Simulation summary

Y2Si2O7 in P21/m; r2SCAN+SOC; magnitude of the valence-band spin splitting 0.00 meV; valence-band spin-splitting coefficient α 0.00 eV Å; CB spin splitting 0.00 meV; k-linear conduction-band spin-splitting coefficient 0.00 eV Å
ordered RbHg0.5Cd0.5F3 in Fm-3m, No. 225; r2SCAN+SOC; magnitude of the valence-band spin splitting 0.00 meV; valence-band spin-splitting coefficient α 0.00 eV Å; CB spin splitting 0.00 meV; k-linear conduction-band spin-splitting coefficient 0.00 eV Å
Mo3Zn2O8 in P63mc, No. 186; r2SCAN+SOC; magnitude of the valence-band spin splitting 6 meV; CB spin splitting 3 meV
K3HgN5O11 in Pnma, No. 62; r2SCAN+SOC; magnitude of the valence-band spin splitting 0.00 meV; valence-band spin-splitting coefficient α 0.00 eV Å; CB spin splitting 0.00 meV; k-linear conduction-band spin-splitting coefficient 0.00 eV Å
perovskite InBiO3 in Pna21, No. 33; r2SCAN+SOC; magnitude of the valence-band spin splitting 0.00 meV; CB spin splitting 29 meV
C8H12Cl3N5Os in C2/c, No. 15; r2SCAN+SOC; magnitude of the valence-band spin splitting 0.00 meV; valence-band spin-splitting coefficient α 0.00 eV Å; CB spin splitting 0.00 meV; k-linear conduction-band spin-splitting coefficient 0.00 eV Å
RhZnCuF6 in P42nm, No. 102; r2SCAN+SOC; magnitude of the valence-band spin splitting 12 meV; CB spin splitting 0.00 meV; k-linear conduction-band spin-splitting coefficient 0.09 eV Å
Lu3NbO7 in P-1; r2SCAN+SOC; magnitude of the valence-band spin splitting 0.00 meV; valence-band spin-splitting coefficient α 0.00 eV Å; CB spin splitting 0.00 meV; k-linear conduction-band spin-splitting coefficient 0.00 eV Å